Calculated properties

compound & space group & method & remark & result \\
\hline
CoNi3Pt8 & Pm-3m & SevenNet-0 (machine-learned potential) & without LO-TO splitting & highest Γ-point phonon frequency 248 1/cm \\
ordered ZnS$_{0.875}$Se$_{0.125}$ & Pm & HSE06@PBE & - & computed smallest valence-to-conduction band gap at the same k-point 2.865 eV \\
ordered Si$_{0.5}$Ge$_{0.5}$ & Pmma & LDA & - & computed smallest valence-to-conduction band gap at the same k-point 0.537 eV \\
BaSnO3 & R-3c & PBEsol & - & relative energy E$_{rel}$ (reference: Imma structure) 0.06 meV per atom \\